Computed values

- AlC2Nb4Sn (P-6m2): DFT (r2SCAN) electric field gradient (EFG) Vzz at carbon nuclei 0.06 ×10²¹ V/m², C-site field-gradient asymmetry parameter 0.00
- F6In2NaV (R-3m): r2SCAN+U electric field gradient (EFG) Vzz at sodium nuclei -0.23 ×10²¹ V/m², Na-site field-gradient asymmetry parameter 0.03, magnitude of the Na quadrupole coupling constant 0.586 MHz, frequency of the uppermost Na NQR line 0.293 MHz, electric field gradient (EFG) Vzz at indium nuclei 0.27 ×10²¹ V/m², In-site field-gradient asymmetry parameter 0.07
- Cu7Ga2Zn2 (Imm2): DFT (r2SCAN) electric field gradient (EFG) Vzz at gallium nuclei -4.69 ×10²¹ V/m², Ga-site field-gradient asymmetry parameter 0.85, magnitude of the Ga quadrupole coupling constant 19.4 MHz, frequency of the uppermost Ga NQR line 10.8 MHz
- CrTa4Te4 (Pbam): r2SCAN+rVV10 electric field gradient (EFG) Vzz at chromium nuclei 3.41 ×10²¹ V/m², Cr-site field-gradient asymmetry parameter 0.13, magnitude of the Cr quadrupole coupling constant 12.4 MHz, frequency of the uppermost Cr NQR line 6.20 MHz
- C28H20Cl6FeN4 (P-1): r2SCAN+rVV10 electric field gradient (EFG) Vzz at iron nuclei 10.8 ×10²¹ V/m², Fe-site field-gradient asymmetry parameter 0.28
- AgNSc2Y (P4/mmm): DFT (r2SCAN) electric field gradient (EFG) Vzz at silver nuclei -5.52 ×10²¹ V/m², Ag-site field-gradient asymmetry parameter 0.00, electric field gradient (EFG) Vzz at nitrogen nuclei 0.52 ×10²¹ V/m², N-site field-gradient asymmetry parameter 0.00, magnitude of the N quadrupole coupling constant 0.257 MHz, frequency of the uppermost N NQR line 0.193 MHz
- Cu2Pd3Zn (P4/mmm): DFT (r2SCAN) electric field gradient (EFG) Vzz at copper nuclei 0.32 ×10²¹ V/m², Cu-site field-gradient asymmetry parameter 0.00, magnitude of the Cu quadrupole coupling constant 1.71 MHz, frequency of the uppermost Cu NQR line 0.853 MHz, electric field gradient (EFG) Vzz at zinc nuclei -0.53 ×10²¹ V/m², Zn-site field-gradient asymmetry parameter 0.00
- I6In2NpTl (R3): r2SCAN+U electric field gradient (EFG) Vzz at thallium nuclei 2.81 ×10²¹ V/m², Tl-site field-gradient asymmetry parameter 0.00
- Ag6AlGa5 (C2/m): DFT (r2SCAN) electric field gradient (EFG) Vzz at aluminum nuclei -1.93 ×10²¹ V/m², Al-site field-gradient asymmetry parameter 0.34, magnitude of the Al quadrupole coupling constant 6.83 MHz, frequency of the uppermost Al NQR line 2.00 MHz
- Y4ZnGa3 (Imm2): DFT (r2SCAN) electric field gradient (EFG) Vzz at zinc nuclei 3.71 ×10²¹ V/m², Zn-site field-gradient asymmetry parameter 0.48, magnitude of the Zn quadrupole coupling constant 10.9 MHz, frequency of the uppermost Zn NQR line 3.15 MHz
- NbRh3Ti2 (P4/mmm): DFT (r2SCAN) electric field gradient (EFG) Vzz at titanium nuclei 0.47 ×10²¹ V/m², Ti-site field-gradient asymmetry parameter 0.00, magnitude of the Ti quadrupole coupling constant 2.83 MHz, frequency of the uppermost Ti NQR line 0.606 MHz, electric field gradient (EFG) Vzz at niobium nuclei -2.04 ×10²¹ V/m², Nb-site field-gradient asymmetry parameter 0.00
- strontium pyrotantalate (C2/m): DFT (r2SCAN) electric field gradient (EFG) Vzz at strontium nuclei 3.90 ×10²¹ V/m², Sr-site field-gradient asymmetry parameter 0.28, magnitude of the Sr quadrupole coupling constant 28.8 MHz, frequency of the uppermost Sr NQR line 4.76 MHz, electric field gradient (EFG) Vzz at tantalum nuclei 18.0 ×10²¹ V/m², Ta-site field-gradient asymmetry parameter 0.21
- BiO6RuSb (P-31c): DFT (r2SCAN) electric field gradient (EFG) Vzz at oxygen nuclei -8.92 ×10²¹ V/m², O-site field-gradient asymmetry parameter 0.26, magnitude of the O quadrupole coupling constant 5.52 MHz, frequency of the uppermost O NQR line 1.63 MHz
- Cr2GdK2O8Rb (C2): r2SCAN+U electric field gradient (EFG) Vzz at chromium nuclei 6.83 ×10²¹ V/m², Cr-site field-gradient asymmetry parameter 0.84, magnitude of the Cr quadrupole coupling constant 24.8 MHz, frequency of the uppermost Cr NQR line 13.8 MHz
- La2Ni2Sr (P4/mbm): DFT (r2SCAN) electric field gradient (EFG) Vzz at strontium nuclei 3.87 ×10²¹ V/m², Sr-site field-gradient asymmetry parameter 0.00, magnitude of the Sr quadrupole coupling constant 28.6 MHz, frequency of the uppermost Sr NQR line 4.76 MHz, electric field gradient (EFG) Vzz at lanthanum nuclei 9.77 ×10²¹ V/m², La-site field-gradient asymmetry parameter 0.00
- Al2SiU (P4/mmm): DFT (r2SCAN) electric field gradient (EFG) Vzz at aluminum nuclei 2.69 ×10²¹ V/m², Al-site field-gradient asymmetry parameter 0.72, magnitude of the Al quadrupole coupling constant 9.54 MHz, frequency of the uppermost Al NQR line 2.64 MHz, electric field gradient (EFG) Vzz at silicon nuclei 5.62 ×10²¹ V/m², Si-site field-gradient asymmetry parameter 0.00